[PBEsol] In2AlP2Sb (Imm2): lattice constant a = 4.191 Å, lattice constant b = 4.235 Å, lattice constant c = 17.88 Å, density = 4.609 g/cm³, mean distance to the nearest neighbour = 2.527 Å
[PBE] cubic perovskite BaTiO3, 1.5 GPa: lattice constant a = 4.008 Å, density = 6.013 g/cm³, mean distance to the nearest neighbour = 2.170 Å, shortest distance from Ba to its first shell of neighbours = 2.834 Å, longest distance from Ba to its first shell of neighbours = 2.834 Å, change in volume = -0.901 % [measured: BaTiO3 (cubic perovskite, Pm-3m) at ambient pressure: density 6 g/cm³ (approximate); BaTiO3 (perovskite, Pm-3m) at ambient pressure: a = 4.012 Å]